Computed values

1. a-InGaZnO4 obtained at a quenching rate of 270 K ps⁻¹, O atom (bonded to 2 In, 1 Ga and 1 Zn at 1.87 to 2.32 Å), defect-free, melt-quenched sample 2: HSE06 on r²SCAN geometries (remark: such values missed their lab check; a learned potential made the glass) oxygen-17 quadrupolar coupling C_Q 2.70 MHz
2. Al adatom on the Al/Li-terminated (111) surface of Cu3Au-type Al3Li, lowest-energy displacement pattern found for the top atoms in the termination's own unit cell: r²SCAN + transition-state theory with r²SCAN vibrations (remark: this method missed its lab check on pure metals' adatoms; its lowest form is Al on Li's site plus Li adatom; this form of the face wouldn't be stable in equilibrium) log₁₀(D_⊥ / cm² s⁻¹) of the defect at 300 °C, perpendicular to [10-1] -11.8, decimal logarithm of the thickness-weighted surface mass diffusivity δD in cm³/s at 100 °C, across [10-1], in the stoichiometric crystal -29.6, decimal logarithm of the thickness-weighted surface mass diffusivity δD in cm³/s at 300 °C, across [10-1], in the stoichiometric crystal -22.5, decimal logarithm of the thickness-weighted surface mass diffusivity δD in cm³/s at 400 °C, across [10-1], in the stoichiometric crystal -20.6
3. amorphous In-Ga-Zn oxide (In:Ga:Zn = 1:2:1), Ga atom (bonded to 6 O at 1.93 to 2.09 Å), defect-free, quenched sample 3: LAK on r²SCAN geometries (remark: such values missed their lab check; a learned potential made the glass) ⁷¹Ga quadrupole coupling C_Q (eQV_zz/h) 17.1 MHz
4. non-crystalline In-Zn oxide of metal composition In:Zn = 5:1, O atom (bonded to 3 In and 1 Zn; 1.85 Å from the defect) at interstitial H (charge +1; as a hydroxyl; nearest metals In at 2.4 Å, Zn at 2.5 Å, In at 2.6 Å, Zn at 2.9 Å and In at 3.2 Å): r2SCAN (remark: not checked against measurements; a learned potential made the glass; without the cell's charged background, about 0.2 eV higher per unit of positive charge; with the core hole its sign may differ) O 1s binding energy shift without final-state effects, relative to the O average in the defect-free film -0.10 eV, initial-state chemical shift of the O 1s XPS binding energy from the same atom's defect-free value 0.04 eV
5. amorphous Si3N4 with 4.3×10¹⁴ cm⁻² NH2 and 4.3×10¹⁴ cm⁻² NH, bis(ethylcyclopentadienyl)ruthenium adsorbed on a full inhibitor layer of acetylacetone (enol) (bound by Hacac + NH2* → C5H7O2* + NH3; 3.4 per nm²), less one molecule per cell,, 10 Pa gas pressure, 1.16 nm² cell: transition-state theory on ωB97M-V//r²SCAN+rVV10 (remark: not checked against measurements; one patch of a glass that a learned potential made; the slab has a lower form; with estimated vibrations) log₁₀ of the equilibrium fractional surface coverage of the undissociated molecule at 250 °C, reactions excluded -6.1
6. amorphous Ga-Zn oxide (Ga:Zn = 2:1), Ga atom (bonded to 4 O at 1.83 to 1.91 Å) (the higher in coupling of 2 such), defect-free, quenched sample 2: r²SCAN with semicore states (remark: such values missed their lab check; a learned potential made the glass) ⁷¹Ga quadrupole coupling C_Q (eQV_zz/h) -15.8 MHz
7. gaseous CHF=CH, name: 2-fluorovinyl radical: B2GP-PLYP-D3(BJ)//ωB97X-D3(BJ) (remark: not checked against measurements) vertical ionization potential 10.63 eV, adiabatic IP (cation undergoes rearrangement) 8.65 eV, EA_vert 0.92 eV, anion vertical electron detachment energy (VEDE) 2.15 eV
8. aqueous cleavage of the Sn-O bond of Sn(OH)3-OSn(OH)3 (a cluster model of SnO2) by oxalic acid, alternative path (not the lowest found) with the incoming ligand adding to the metal first, 3 extra explicit waters, 1 M etchant: PBE0-D3(BJ)/SMD//B3LYP-D4 (remark: this method missed its lab check; rough, as a constrained structure stands in for a saddle; the metal has fewer neighbors than in many solids, so may react far more easily than its film; the metal may hold too few waters; ωB97M-V's barriers on metals are below measured ones; forms with a further bridge, which can be much lower, were left out) activation free energy at 25 °C (largest rise from the reactants or any earlier minimum) 53.4 kJ mol⁻¹
9. Si(OH)2F–CH3 + HF (aqueous Si–C cleavage, low-k organosilicate cluster model), 3 added explicit waters, c(etchant) = 1 mol/L, associative path instead of the lowest path located: DLPNO-CCSD(T)/CBS//B3LYP-D4 plus ωB97M-V/SMD solvation (remark: this method missed its lab check) activation free energy at 25 °C (largest rise from the reactants or any earlier minimum) 161.0 kJ mol⁻¹
10. hexagonal WAl5(10-10) slab (space group No. 182), outer planes as cut: Al3W/Al4/Al3W/Al2 at depths of 0.0/1.4/2.9/4.2 Å: RPBE//rev-vdW-DF2 (remark: not checked against measurements) WF 4.02 eV
11. wet-etch reaction in which liquid water breaks the Ge-Ge bond of germanium modeled as a GeF3-GeH3 cluster, model with 3 extra explicit waters, reacting associatively in pure water: r²SCAN-D4/SMD//B3LYP-D4 (remark: this method missed its lab check; ωB97M-V's barriers for Ge and SiGe are far above those from measured etch rates) activation free energy at 25 °C (largest rise from the reactants or any earlier minimum) 165.2 kJ mol⁻¹, lg(k/s⁻¹) per bond from Eyring theory in pure H2O at 25 °C -16.1
12. orthorhombic YRuB2 (space group No. 62), r²SCAN meta-GGA geometry, axes labelled c, a, b from longest to shortest: HSE06 ballistic conductance per unit area across the (001) plane 0.277 ×10¹⁵ S/m², ballistic conductance per unit area across the (100) plane 0.304 ×10¹⁵ S/m², ballistic conductance per unit area across the (010) plane 0.323 ×10¹⁵ S/m², ballistic conductance per unit area across the (110) plane 0.296 ×10¹⁵ S/m², ballistic conductance per unit area across the (101) plane 0.294 ×10¹⁵ S/m², ballistic conductance per unit area across the (011) plane 0.306 ×10¹⁵ S/m²
13. L1_2-type Al3Lu(111) slab with one H atom adsorbed in each surface supercell, surface cell area 120 Å²: r2SCAN mean interatomic distance of bonded Al–H pairs linking added atoms and substrate 1.91 Å, mean interatomic distance of bonded Lu–H pairs linking added atoms and substrate 2.09 Å
14. hexagonal tungsten monocarbide (space group No. 187), Li diffusion via vacancies, substitutional on the W site, paired with V_W: RPBE on r²SCAN geometries (remark: not checked against measurements; activation energies built on it missed their lab check) E_m in the (001) plane 2.83 eV, upper limit on the migration energy for diffusion in all three dimensions 3.94 eV, highest saddle-point energy for solute jumps, relative to the most stable solute–vacancy pair 0.74 eV
15. HfO2 (space group Pca21), F on O's site, charge 0, spin 1/2, on the O site with 3 Hf at a mean 2.10 Å, about C1 symmetry, nucleus: Hf with 7 O at 2.07 to 2.19 Å, 3.3 Å from the atom with the most spin: r²SCAN on HSE06 geometries (remark: hardly checked against measurements for such a metal; this charge is never the stable one; the electron may be partly the host's own; the orbital term is left out, and may be large; the isotropic part lacks core polarization) Hf-177 isotropic HFCC -15.5 MHz, axial hyperfine constant b of hafnium-177 with A∥ = a + 2b 1.88 MHz
16. gas-phase reaction NbF4I → NbF4 + I: PBE0-D3(BJ) (remark: not checked against measurements) BDE_298 205.3 kJ mol⁻¹, entropy of reaction, ΔS_rxn (T = 298 K, P = 1 bar) 133 J/(mol K)
17. cyclo-CH2CH2CH2CH2CH adsorbed on Mo(111): optB88-vdW//rev-vdW-DF2 (remark: the same calculation in rev-vdW-DF2 missed its lab check) E_form using CH4 gas and H2 gas as references 3.15 eV
18. amorphous oxide with a metal composition of In:Ga:Zn = 5:1:6, In atom (bonded to 5 O; 3.59 Å from the defect) at an O vacancy holding two H (charge +2; as one H on metal and a hydroxyl; the missing O was bonded to 1 In and 3 Zn; nearest metals Zn at 1.8 Å, In at 2.0 Å, Zn at 2.4 Å, Zn at 2.4 Å and In at 3.6 Å): r2SCAN (remark: such values missed their lab check, which had only other elements; a learned potential made the glass; includes a lasting rearrangement of the glass) ¹¹⁵In quadrupolar coupling constant C_Q -59 MHz, asymmetry η_Q of the quadrupole coupling tensor 0.58
19. the gas-phase dissociative electron attachment e⁻ + SiMe3(StBu) → SiMe3 + StBu⁻: PBE0-D3(BJ)//ωB97X-D3(BJ) (remark: not checked against measurements) thermodynamic energy threshold E_thr at 0 K 1.80 eV
20. Cl atom transfer from adsorbed AlCl2F to the Al-terminated Al3Ti(110) surface, leaving AlClF*: r²SCAN+rVV10//rev-vdW-DF2 (remark: the same calculation in rev-vdW-DF2 missed its lab check) E_a from the adsorbed reactant 0.35 eV, apparent activation barrier, referenced to the gas-phase reactant -1.94 eV
21. gaseous WF5(NEtMe), name: (ethylmethylamido)pentafluorotungsten: ωB97M-V//ωB97X-D3(BJ) E(anion, optimized) − E(anion, neutral geometry) -0.35 eV
22. amorphous oxide with a metal composition of In:Ga:Zn = 2:1:3, O atom (bonded to 4 In at 2.09 to 2.52 Å), defect-free, melt-quenched sample 1: r²SCAN with semicore states (remark: such values missed their lab check; a learned potential made the glass) oxygen-17 quadrupolar coupling C_Q 1.70 MHz
23. H interstitial near the amorphous HfO2/amorphous InGaZnO4 interface, depth of 0.3 Å in amorphous HfO2 from interface 1, 1 O neighbor(s) in charge state +1, 1 In and 1 Zn neighbor(s) in charge state -1: TASK (remark: one site in one model; one charge is only metastable; its depth differs with its charge; the same calculation in HSE06 missed its lab check) +1/-1 CTL referenced to the VBM of amorphous InGaZnO4 2.92 eV
24. amorphous Ta2O5 surface bearing 4.7 OH groups per nm², HfCl4 adsorbed on a full inhibitor layer of ethanol (bound by EtOH + OH* → C2H5O* + H2O; 4.7 per nm²), less one molecule per cell,, simulation cell cross-section 1.27 nm²: transition-state theory on HSE06-D3(BJ)//r²SCAN+rVV10 (remark: not checked against measurements; one patch of a glass that a learned potential made; the slab has a lower form; with estimated vibrations) activation energy of non-dissociative desorption at 250 °C (Arrhenius) 1.41 eV, log10 of the rate constant for non-dissociative desorption in s⁻¹ at 150 °C 0.6, log10 of the rate constant for non-dissociative desorption in s⁻¹ at 250 °C 3.9, log10 of the rate constant for non-dissociative desorption in s⁻¹ at 350 °C 6.0